CrTaS₄ (P-6m2), under 2 GPa | optB88-vdW | average DOS within approximately ±0.2 eV of the Fermi level 0.448 states/eV per atom
Mo₂Cr₂CN₃ (P3m1), biaxially strained by +1.5% in the (10-10) plane | r²SCAN (remark: doubtful) | average DOS within approximately ±0.2 eV of the Fermi level 0.478 states/eV per atom
CoPt₃Ge₂Si₂ (Pm) | GGA-PBEsol | average DOS within approximately ±0.2 eV of the Fermi level 0.292 states/eV per atom
Ag3As (Pmm2), +1% biaxial strain in the (001) plane | optB86b-vdW | average DOS within approximately ±0.2 eV of the Fermi level 0.314 states/eV per atom | average Fermi velocity 7.188 10⁵ m/s | E_strained − E_unstrained 1.082 meV atom⁻¹ | ⟨σ∥⟩ (tension positive) 0.971 GPa
NbZr₂CN₂ (Immm) | GGA-PBEsol | average DOS within approximately ±0.2 eV of the Fermi level 0.346 states/eV per atom
hexagonal FeSe (P63/mmc), -0.75% biaxial strain in the (0001) plane | GGA-PBE | average DOS within approximately ±0.2 eV of the Fermi level 1.122 states/eV per atom | average Fermi velocity 2.920 10⁵ m/s | electron spin polarization in an energy window around EF -43.50 % | maximum spin magnetic moment on a single atom 2.244 μ_B | E_strained − E_unstrained 0.954 meV atom⁻¹ | ⟨σ∥⟩ (tension positive) -1.209 GPa
ZrVN₂ (P-3m1), biaxially strained by -4.5% in the (0001) plane | GGA-PBEsol | average DOS within approximately ±0.2 eV of the Fermi level 0.538 states/eV per atom | average Fermi velocity 3.863 10⁵ m/s | E_strained − E_unstrained 61.70 meV atom⁻¹ | ⟨σ∥⟩ (tension positive) -23.70 GPa
ordered AlAs₀.₂₅Sb₀.₇₅ (Cmmm), under 4 GPa | LDA | average DOS within approximately ±0.2 eV of the Fermi level 0.430 states/eV per atom
LiSb₂ (Cmcm), biaxially strained by +0.75% in the (100) plane | GGA-PBEsol | average DOS within approximately ±0.2 eV of the Fermi level 0.344 states/eV per atom
ordered Ta₀.₅Nb₀.₅As₀.₅P₀.₅ (Imm2), biaxially strained by +0.75% in the (001) plane | r²SCAN (remark: doubtful: the average over energy may be far from the value at the Fermi level itself, and can even change the other way) | average DOS within approximately ±0.2 eV of the Fermi level 0.153 states/eV per atom
IrPtNi2Si4 (Pm) | r²SCAN | average DOS within approximately ±0.2 eV of the Fermi level 0.260 states/eV per atom
CoNi₂Si₆ (Immm), under 5 GPa | r²SCAN | average DOS within approximately ±0.2 eV of the Fermi level 0.117 states/eV per atom
AuAlPCl (R3m) | PBE+D3(BJ) | average DOS within approximately ±0.2 eV of the Fermi level 0.254 states/eV per atom | average Fermi velocity 4.605 10⁵ m/s
LiIn2Ge2 (I41/amd) | rSCAN (remark: doubtful) | average DOS within approximately ±0.2 eV of the Fermi level 0.289 states/eV per atom
TiVFe₂ (P4/mmm) | rSCAN (remark: doubtful) | average DOS within approximately ±0.2 eV of the Fermi level 0.610 states/eV per atom | average Fermi velocity 3.667 10⁵ m/s | electron spin polarization in an energy window around EF 49.76 % | maximum spin magnetic moment on a single atom 1.466 μ_B
HfTa₂C₂Si (P-3m1), under 2.5 GPa | GGA-PBE | average DOS within approximately ±0.2 eV of the Fermi level 0.585 states/eV per atom
Ti4CdAlC2 (P-6m2) | GGA-PBE | average DOS within approximately ±0.2 eV of the Fermi level 0.533 states/eV per atom
Hf₃Nb₃C₄ (P3m1), under 2.5 GPa | GGA-PBE | average DOS within approximately ±0.2 eV of the Fermi level 0.487 states/eV per atom
TiPtS4 (P2/m), on the lattice of CrPtS4 | rev-vdW-DF2 (remark: doubtful) | average DOS within approximately ±0.2 eV of the Fermi level 0.200 states/eV per atom
NbTaC2 (P4/mmm), on the lattice of ZrTaC2 | GGA-PBEsol | average DOS within approximately ±0.2 eV of the Fermi level 0.356 states/eV per atom | average Fermi velocity 8.245 10⁵ m/s | Hill shear modulus 189.4 GPa | polycrystalline Young's modulus (Hill) 453.1 GPa | C11 489.1 GPa | C12 146.7 GPa
AgTe (F-43m) | PBE+D3(BJ) | average DOS within approximately ±0.2 eV of the Fermi level 0.844 states/eV per atom | average Fermi velocity 5.761 10⁵ m/s | C11 48.66 GPa | C12 50.95 GPa | C44 1.65 GPa
BaTaO₃ (Pm-3m) | LDA (remark: doubtful) | average DOS within approximately ±0.2 eV of the Fermi level 0.222 states/eV per atom
CaCu5-type YCu₅, biaxially strained by -1.5% in the (0001) plane | GGA-PBEsol (remark: doubtful: the average over energy may be far from the value at the Fermi level itself, and can even change the other way) | average DOS within approximately ±0.2 eV of the Fermi level 0.522 states/eV per atom
WPI (P-6m2) | GGA-PBE | average DOS within approximately ±0.2 eV of the Fermi level 0.626 states/eV per atom
LiNiOS (R3m) | MS2 | average DOS within approximately ±0.2 eV of the Fermi level 0.616 states/eV per atom | average Fermi velocity 2.545 10⁵ m/s
VWS₂Se₂, sheet, +4% in-plane uniaxial strain perpendicular to the shortest lattice vector, other dimensions fixed | GGA-PBE | average DOS within approximately ±0.2 eV of the Fermi level 0.529 states/eV per atom
L12 ScAl3 (Pm-3m) | r²SCAN | average DOS within approximately ±0.2 eV of the Fermi level 0.288 states/eV per atom | average Fermi velocity 8.163 10⁵ m/s
Nb₂S₅ (I4/mmm), under 2 GPa | GGA-PBE | average DOS within approximately ±0.2 eV of the Fermi level 0.431 states/eV per atom
LiAg2 (Fd-3m), +2% biaxial strain in the (001) plane | AM05 | average DOS within approximately ±0.2 eV of the Fermi level 0.314 states/eV per atom
TiNbO₄ (I-4m2), (001) plane strained biaxially by +2.4%, remaining dimensions unchanged | vdW-DF | average DOS within approximately ±0.2 eV of the Fermi level 0.574 states/eV per atom | electron spin polarization in an energy window around EF 76.72 % | maximum spin magnetic moment on a single atom 0.502 μ_B | E_strained − E_unstrained 17.66 meV atom⁻¹ | ⟨σ∥⟩ (tension positive) 8.625 GPa
TiTaW₆ (Pmmm), (001) plane strained biaxially by +1.6%, remaining dimensions unchanged | GGA-PBEsol | average DOS within approximately ±0.2 eV of the Fermi level 0.521 states/eV per atom | E_strained − E_unstrained 15.28 meV atom⁻¹ | ⟨σ∥⟩ (tension positive) 9.656 GPa
rock salt titanium nitride (Fm-3m) | optB86b-vdW | average DOS within approximately ±0.2 eV of the Fermi level 0.420 states/eV per atom | average Fermi velocity 7.055 10⁵ m/s